First-principles data

We ran r2SCAN on bismuth orthoborate (space group Cc) and found that its ρ_calc is 6.92 g/cm3 and its cohesive energy (E_coh) is 5.38 eV atom⁻¹.
We ran r2SCAN on MgS2 (space group Pa-3) and found that its ρ_calc is 2.58 g/cm3, its decomposition energy ΔE_d (compound minus competing phases) is 5 meV atom⁻¹ and its cohesive energy (E_coh) is 3.65 eV atom⁻¹.
We ran r²SCAN+rVV10 on DySBr (space group Pmmn) and found that its ρ_calc is 5.26 g/cm3 and its decomposition energy ΔE_d (compound minus competing phases) is -2 meV atom⁻¹. In experiments on DySBr (Pmmn), the density is 5.24 g/cm³ (FeOCl type, X-ray density).
When trisodium niobate (space group P2/c) is calculated with r²SCAN+rVV10, the ρ_calc is 3.95 g/cm3, the decomposition energy ΔE_d (compound minus competing phases) is 8 meV atom⁻¹ and the cohesive energy (E_coh) is 5.16 eV atom⁻¹. Experimentally, Na3NbO4 (cubic) has a density of 3.83 g/cm³.
When CsAgCuNbTe4 (space group Ama2) is calculated with r²SCAN+rVV10, the ρ_calc is 5.61 g/cm3, the decomposition energy ΔE_d (compound minus competing phases) is -4 meV atom⁻¹ and the cohesive energy (E_coh) is 3.68 eV atom⁻¹.
When mullite-type BiMn2O5 is calculated with r²SCAN+U, the ρ_calc is 7.08 g/cm3 and the decomposition energy ΔE_d (compound minus competing phases) is -49 meV atom⁻¹. Measurements on it find a density of 7.121 g/cm³ (X-ray density).
We ran r2SCAN on ScAl5N5 (space group P3m1) and found that its ρ_calc is 3.33 g/cm3, its decomposition energy ΔE_d (compound minus competing phases) is 61 meV atom⁻¹, its cohesive energy (E_coh) is 5.72 eV atom⁻¹ and its DOS(E_F) is 0.07 per eV per atom.
When Na6LiSc14As7S14 (space group R-3) is calculated with r²SCAN+rVV10, the ρ_calc is 3.43 g/cm3, the decomposition energy ΔE_d (compound minus competing phases) is 45 meV atom⁻¹ and the cohesive energy (E_coh) is 4.99 eV atom⁻¹.
When Hf4TiSnC4 (space group P63mc) is calculated with r2SCAN, the ρ_calc is 11.02 g/cm3, the decomposition energy ΔE_d (compound minus competing phases) is 9 meV atom⁻¹, the cohesive energy (E_coh) is 7.37 eV atom⁻¹ and the DOS(E_F) is 0.34 per eV per atom.
When Sr2IrO3 (space group Immm) is calculated with r2SCAN, the ρ_calc is 7.60 g/cm3, the decomposition energy ΔE_d (compound minus competing phases) is 97 meV atom⁻¹ and the cohesive energy (E_coh) is 5.39 eV atom⁻¹.
When NaCa2GdFe4Ti8O24 (space group Pm) is calculated with r²SCAN+U, the ρ_calc is 4.86 g/cm3 and the decomposition energy ΔE_d (compound minus competing phases) is 50 meV atom⁻¹.
When Er2Mo2O7 (space group P21) is calculated with r²SCAN+U, the ρ_calc is 7.86 g/cm3 and the decomposition energy ΔE_d (compound minus competing phases) is 61 meV atom⁻¹.
We ran r2SCAN on ordered RbIn0.5Al0.5Sn2 (space group P21) and found that its ρ_calc is 5.09 g/cm3, its decomposition energy ΔE_d (compound minus competing phases) is 58 meV atom⁻¹ and its cohesive energy (E_coh) is 2.76 eV atom⁻¹.
When AlTi6N4 (space group P63/mmc) is calculated with r2SCAN, the ρ_calc is 4.83 g/cm3, the decomposition energy ΔE_d (compound minus competing phases) is 52 meV atom⁻¹, the cohesive energy (E_coh) is 6.17 eV atom⁻¹ and the DOS(E_F) is 0.64 per eV per atom.
When RbZnIn2P3 (space group Ama2) is calculated with r2SCAN, the ρ_calc is 4.32 g/cm3, the decomposition energy ΔE_d (compound minus competing phases) is 26 meV atom⁻¹ and the cohesive energy (E_coh) is 2.88 eV atom⁻¹.
When InSnS2 (space group R-3m) is calculated with r²SCAN+rVV10, the ρ_calc is 5.37 g/cm3, the decomposition energy ΔE_d (compound minus competing phases) is 154 meV atom⁻¹, the cohesive energy (E_coh) is 3.54 eV atom⁻¹ and the DOS(E_F) is 0.45 per eV per atom.
When defect chalcopyrite cadmium gallium telluride is calculated with r²SCAN+rVV10, the ρ_calc is 5.66 g/cm3, the decomposition energy ΔE_d (compound minus competing phases) is -16 meV atom⁻¹ and the cohesive energy (E_coh) is 2.93 eV atom⁻¹. Measurements on it find a density of 5.77 g/cm³ (defect chalcopyrite).
We ran r²SCAN+U on Mn2PtO6 (space group P21212) and found that its ρ_calc is 7.59 g/cm3 and its decomposition energy ΔE_d (compound minus competing phases) is 8 meV atom⁻¹.
When CuB3SeS3 (space group C2/m) is calculated with r2SCAN, the ρ_calc is 3.75 g/cm3 and the cohesive energy (E_coh) is 4.58 eV atom⁻¹.
We ran r2SCAN on Ba3FeWMoO9 (space group P4mm) and found that its ρ_calc is 7.32 g/cm3, its decomposition energy ΔE_d (compound minus competing phases) is 68 meV atom⁻¹, its cohesive energy (E_coh) is 5.94 eV atom⁻¹ and its DOS(E_F) is 0.07 per eV per atom.
We ran r²SCAN+rVV10 on NbSeBr3 (space group P2/c) and found that its ρ_calc is 4.83 g/cm3, its decomposition energy ΔE_d (compound minus competing phases) is -2 meV atom⁻¹ and its cohesive energy (E_coh) is 3.77 eV atom⁻¹.
We ran r²SCAN+U on barium nickel tungstate (space group Fm-3m) and found that its ρ_calc is 7.70 g/cm3 and its decomposition energy ΔE_d (compound minus competing phases) is -31 meV atom⁻¹.
When Li5Si3 (space group R-3m) is calculated with r2SCAN, the ρ_calc is 1.53 g/cm3, the decomposition energy ΔE_d (compound minus competing phases) is 81 meV atom⁻¹, the cohesive energy (E_coh) is 2.91 eV atom⁻¹ and the DOS(E_F) is 0.15 per eV per atom.
When Ca2Nb2O6F (space group I4122) is calculated with r2SCAN, the ρ_calc is 4.47 g/cm3, the decomposition energy ΔE_d (compound minus competing phases) is 62 meV atom⁻¹, the cohesive energy (E_coh) is 6.40 eV atom⁻¹ and the DOS(E_F) is 0.23 per eV per atom.
When LiCaLuMg13Se15S (space group R3m) is calculated with r2SCAN, the ρ_calc is 4.32 g/cm3, the decomposition energy ΔE_d (compound minus competing phases) is 37 meV atom⁻¹ and the cohesive energy (E_coh) is 3.78 eV atom⁻¹.
When MnCo3 (space group P4/mmm) is calculated with r2SCAN, the ρ_calc is 8.30 g/cm3, the decomposition energy ΔE_d (compound minus competing phases) is 15 meV atom⁻¹, the cohesive energy (E_coh) is 4.46 eV atom⁻¹ and the DOS(E_F) is 0.69 per eV per atom.
We ran PBEsol on ScHfNb4 (space group P-3m1) and found that its ρ_calc is 8.79 g/cm3, its decomposition energy ΔE_d (compound minus competing phases) is 81 meV atom⁻¹ and its DOS(E_F) is 1.21 per eV per atom.
We ran PBEsol on NdZn3Pb (space group I4mm) and found that its ρ_calc is 8.79 g/cm3 and its DOS(E_F) is 0.22 per eV per atom.
When AgPbZn2O4 (space group I-42m) is calculated with r2SCAN, the ρ_calc is 7.27 g/cm3, the decomposition energy ΔE_d (compound minus competing phases) is 166 meV atom⁻¹, the cohesive energy (E_coh) is 3.52 eV atom⁻¹ and the DOS(E_F) is 0.18 per eV per atom.
When K2HgZn2SnTe6 (space group C2/c) is calculated with r²SCAN+rVV10, the ρ_calc is 5.15 g/cm3, the decomposition energy ΔE_d (compound minus competing phases) is 26 meV atom⁻¹ and the cohesive energy (E_coh) is 2.65 eV atom⁻¹.
When CsTi2SbO6 (space group R3) is calculated with r2SCAN, the ρ_calc is 4.12 g/cm3, the decomposition energy ΔE_d (compound minus competing phases) is 20 meV atom⁻¹ and the cohesive energy (E_coh) is 5.60 eV atom⁻¹.
We ran r2SCAN on lutetium disilicate (space group P41212) and found that its ρ_calc is 6.70 g/cm3, its decomposition energy ΔE_d (compound minus competing phases) is 9 meV atom⁻¹ and its cohesive energy (E_coh) is 6.92 eV atom⁻¹. As measured, Lu2Si2O7 (type C (monoclinic), C2/m) has a density of 6.1 g/cm³ (powder, X-ray density).